Calculated properties

InGaZnO4 quenched into the amorphous state at 270 K ps⁻¹, Zn atom (with a share of the trapped electrons; neighbours O at 1.91, 1.94 and 2.07 Å; nearest metal In at 2.66 Å; 1.99 Å from the defect) at an O vacancy with one H 3.5 Å away (charge -1; as H on metal; the missing O was bonded to 1 In and 3 Zn; the metals nearest to the vacant site are In at 1.6 Å, In at 1.8 Å, Zn at 2.0 Å, Zn at 3.6 Å and In at 3.9 Å) by r2SCAN (remark: not checked against measurements; a learned potential made the glass; metals trap two of the electrons, and in HSE06 such forms are almost never as stable as charge +1; includes a lasting rearrangement of the glass; without the cell's charged background, about 0.2 eV higher per unit of positive charge; with the core hole its sign may differ) => Zn 1s binding energy shift without final-state effects, relative to the Zn average in the defect-free film 1.14 eV, ΔEB(Zn 1s, initial state) with respect to the same site in the defect-free cell 1.14 eV
amorphous In-Ga-Zn oxide (In:Ga:Zn = 1:2:1), O atom (bonded to 1 In, 2 Ga and 1 Zn; 3.37 Å from the defect) at an O vacancy holding one H (charge -1; as H on metal; the missing O was bonded to 2 In, 1 Ga and 1 Zn; nearest metals Zn at 1.9 Å, In at 2.3 Å, In at 2.3 Å, Ga at 2.5 Å and In at 3.4 Å) by HSE06 on r2SCAN geometries (remark: such values missed their lab check; a learned potential made the glass; it may ionize in a larger cell; metals trap two of the electrons, and in HSE06 such forms are almost never as stable as charge +1; the sign means little, as η is near 1) => C_Q(¹⁷O) -2.82 MHz
a-Ga2O3, O atom (neighbours Ga at 1.88 Å (which has 5 O), Ga at 1.89 Å (4 O), Ga at 1.95 Å (4 O); 2.91 Å from the defect) at an O vacancy (charge 0; the missing O was bonded to 3 Ga; nearest metals Ga at 2.1 Å, Ga at 2.1 Å, Ga at 2.3 Å, Ga at 3.0 Å and Ga at 3.2 Å), convolved with a 1 eV broadening function, energies calibrated on the observed peak of ZnO by LAK with a full core hole on r2SCAN geometries (remark: not checked against measurements; a learned potential made the glass) => oxygen K-edge photoabsorption cross section at peak 1 of 2 1.59 Mb, oxygen K-edge photoabsorption cross section at peak 2 of 2 0.40 Mb
CaMgSi2O6 (amorphous), reaction Mg-O + HF → Mg-F + H-O of one molecule with one Mg-O bond, at one 2 Å bond picked for a low transition state, with the attacked Mg bonded to 5 O, and the leaving O to 1 Si, 2 Mg and 1 Ca at angles of 93°, 113° and 118° to the bond, in the product by r2SCAN+rVV10 (remark: a learned potential made the glass; other bonds change too; the molecule splits at another bond first; the attacked bond doesn't fully break) => distance between the attacked Mg and the leaving O 2.15 Å, Mg(attacked)–F(molecule) distance 1.91 Å, d(F_molecule–H_transferred) 2.87 Å, O(leaving)–H(transferred) distance 1.01 Å
gaseous AlMe2(OSiMe3), name: dimethyl(trimethylsiloxo)aluminium by binary-encounter-Bethe (BEB) theory on G0W0 levels//ωB97X-D3(BJ) (remark: not checked against measurements) => total cross section for ionization by electron impact at 70 eV 24.2 Å², total cross section for ionization by electron impact at 100 eV 23.2 Å², total cross section for ionization by electron impact at 200 eV 18.1 Å², total cross section for ionization by electron impact at 500 eV 10.4 Å², total cross section for ionization by electron impact at 1000 eV 6.29 Å²
elementary step BH3(ad) → BH2(ad) + H(ad) on acac-modified Ir(111) (ligand density 3.1 nm⁻²), 1.61 nm² cell, acac: acetylacetonate by harmonic transition-state theory on RPBE//rev-vdW-DF2 (remark: the layer has a lower arrangement that the search missed; the search may have missed a lower arrangement of the layer; any barrier to entering the layer is left out; no saddle was found on the path; further bonds break past the saddle) => log10 of the unblocked reaction probability per gas-surface encounter at 300 °C (no blocking by the layer) 0.0
wurtzite AlN, nearest-neighbor Ge_{Al}–Ti_{Al} pair, charge +1, spin 1/2, about Cs symmetry, nucleus: Ti with 4 N at 1.95 to 2.11 Å, part of the defect and with the most spin by r2SCAN on HSE06 geometries (remark: not checked against measurements) => quadrupole coupling constant eQV_zz/h for titanium-47 -32.1 MHz
otherwise clean Ge(001)-2×1, reaction CH2* → CH* + H* (decomposition of an adsorbed fragment; the group's H moves to a surface Ge atom that is bonded to its site) bridging neighbouring atoms of two dimers in one row (Ge and Ge), 2.56 nm² cell by RPBE//r2SCAN+rVV10 (remark: r2SCAN+rVV10 missed its lab check on barriers; other bonds change too; the surface rearranged as it relaxed) => reverse reaction barrier 2.04 eV